Task: estimate the phonons at Γ and the response to a field (r²SCAN) result for BeGeN2 (space group Pna2_1, orthorhombic).
Answer: εs (AMSET input) 9.1 and effective polar phonon frequency in energy units 101 meV

Q: What does phonons at Γ and the response to a field (r²SCAN+rVV10) give for AgCuZnSiTe4 (space group I-4, tetragonal) (temperature: 900, bands: hse06, carriers: holes, doping: 19)?
A: The εs (AMSET input) is 11.6 and the effective polar phonon frequency in energy units is 24 meV.

Q: What does phonons at Γ and the response to a field (r²SCAN) give for Cu4MgNb2Te8 (space group P-4m2, tetragonal)?
A: The εs (AMSET input) is 9.4 and the effective polar phonon frequency in energy units is 24 meV.

Task: estimate the phonons at Γ and the response to a field (r²SCAN+rVV10) result for Tl2CaSe2 (space group R-3m) (temperature: 600, bands: hse06, carriers: electrons, doping: 19).
Answer: εs (AMSET input) 16.3 and effective polar phonon frequency in energy units 20 meV

Task: estimate the phonons at Γ and the response to a field (r²SCAN+rVV10) result for Ag2MgSiTe4 (space group I-42m, tetragonal) (temperature: 600, bands: hse06, carriers: electrons, doping: 19).
Answer: εs (AMSET input) 9.8 and effective polar phonon frequency in energy units 28 meV

Q: What does phonons at Γ and the response to a field (r²SCAN+rVV10) give for ScAsTe3 (space group C2/m) (temperature: 600, bands: hse06, carriers: holes, doping: 19)?
A: The εs (AMSET input) is 25.6 and the effective polar phonon frequency in energy units is 14 meV.

Q: What does phonons at Γ and the response to a field (r²SCAN+rVV10) give for KAlSb4 (space group Pnma, orthorhombic) (temperature: 600, bands: hse06, carriers: electrons, doping: 19)?
A: The εs (AMSET input) is 13.0 and the effective polar phonon frequency in energy units is 17 meV.

Task: estimate the phonons at Γ and the response to a field (r²SCAN+rVV10) result for ordered SnTe0.5Se0.5 (space group P2_1/m, monoclinic) (temperature: 900, carriers: electrons, doping: 19).
Answer: εs (AMSET input) 34.1 and effective polar phonon frequency in energy units 19 meV

Q: What does phonons at Γ and the response to a field (r²SCAN+U) give for Cu2MoO4 (space group C2/c, monoclinic) (temperature: 900, bands: hse06, carriers: electrons, doping: 19)?
A: The εs (AMSET input) is 11.4 and the effective polar phonon frequency in energy units is 59 meV.

Task: estimate the phonons at Γ and the response to a field (r²SCAN+rVV10) result for NbTeI3 (space group P2/c) (temperature: 600, bands: hse06, carriers: electrons, doping: 19).
Answer: εs (AMSET input) 10.1 and effective polar phonon frequency in energy units 13 meV

Task: estimate the phonons at Γ and the response to a field (r²SCAN) result for Se3S (space group P3_121, trigonal) (temperature: 600, bands: hse06, carriers: holes, doping: 19).
Answer: εs (AMSET input) 7.2 and effective polar phonon frequency in energy units 15 meV

Q: What does phonons at Γ and the response to a field (r²SCAN) give for Ru2GeSi (space group P21) (temperature: 600, bands: hse06, carriers: holes, doping: 19)?
A: The εs (AMSET input) is 53.9 and the effective polar phonon frequency in energy units is 37 meV.

Q: What does phonons at Γ and the response to a field (r²SCAN+rVV10) give for ZnRh2Se4 (space group Fd-3m) (temperature: 600, carriers: electrons, doping: 19)?
A: The εs (AMSET input) is 15.3 and the effective polar phonon frequency in energy units is 20 meV.

Q: What does phonons at Γ and the response to a field (r²SCAN) give for Li2Ti2NiPdIn2 (space group P-4m2, tetragonal) (temperature: 600, bands: hse06, carriers: holes, doping: 19)?
A: The εs (AMSET input) is 35.0 and the effective polar phonon frequency in energy units is 29 meV.

Q: What does phonons at Γ and the response to a field (r²SCAN+rVV10) give for CuCdAuSiTe4 (space group I-4, tetragonal) (temperature: 300, bands: hse06, carriers: electrons, doping: 19)?
A: The εs (AMSET input) is 15.0 and the effective polar phonon frequency in energy units is 13 meV.

Q: What does phonons at Γ and the response to a field (r²SCAN+rVV10) give for Ca4SbBr5 (space group P2/m)?
A: The εs (AMSET input) is 7.5 and the effective polar phonon frequency in energy units is 25 meV.

Q: What does phonons at Γ and the response to a field (r²SCAN+rVV10) give for LiInSb4 (space group F222, orthorhombic) (temperature: 600, bands: hse06, carriers: electrons, doping: 19)?
A: The εs (AMSET input) is 18.4 and the effective polar phonon frequency in energy units is 19 meV.

Task: estimate the phonons at Γ and the response to a field (r²SCAN+rVV10) result for KSnSb (space group P6_3mc, hexagonal) (temperature: 600, bands: hse06, carriers: electrons, doping: 19).
Answer: εs (AMSET input) 11.9 and effective polar phonon frequency in energy units 17 meV

Q: What does phonons at Γ and the response to a field (r²SCAN+rVV10) give for Te7S2 (space group C2, monoclinic)?
A: The εs (AMSET input) is 25.7 and the effective polar phonon frequency in energy units is 13 meV.

Q: What does phonons at Γ and the response to a field (r²SCAN+rVV10) give for MoTeSe (space group P-3m1, trigonal) (temperature: 900, bands: hse06, carriers: electrons, doping: 19)?
A: The εs (AMSET input) is 15.2 and the effective polar phonon frequency in energy units is 30 meV.

Q: What does phonons at Γ and the response to a field (r²SCAN+rVV10) give for 2H-molybdenum ditelluride (temperature: 600, bands: hse06, carriers: holes, doping: 19)?
A: The εs (AMSET input) is 16.6 and the effective polar phonon frequency in energy units is 32 meV.

Q: What does phonons at Γ and the response to a field (r²SCAN+rVV10) give for HgIn2Te4 (space group P-42m) (temperature: 600, bands: hse06, carriers: holes, doping: 19)?
A: The εs (AMSET input) is 14.3 and the effective polar phonon frequency in energy units is 14 meV.

Q: What does phonons at Γ and the response to a field (r²SCAN) give for beryllium arsenide (Be3As2) (space group P4_2/nmc, tetragonal) (temperature: 900, bands: hse06, carriers: holes, doping: 19)?
A: The εs (AMSET input) is 15.8 and the effective polar phonon frequency in energy units is 57 meV.

Task: estimate the phonons at Γ and the response to a field (r²SCAN+rVV10) result for Bi2SeS2 (space group Pnma).
Answer: εs (AMSET input) 64.4 and effective polar phonon frequency in energy units 23 meV